formula & symmetry & case & method & result \\
\hline
N3 Te3 Y5 & Cmcm & - & DFT-r2SCAN & D_calc 4.78 g/cc; energy relative to competing phases 112 meV/atom; cohesive energy 5.53 eV per atom \\
HfZr2Ge & P42/n & (110) surface & DFT-PBEsol & WF 3.58 eV \\
As2 S2 Zn3 & C222 & - & r²SCAN+rVV10 & magnetic moment per atom 0.00 μ_B/atom \\
Be1 Cd1 Te2 & P3m1 & - & HSE06 with spin-orbit coupling where it matters, at 300 K & density of states effective mass of holes calculated with the HSE06 hybrid functional 0.51 m0 \\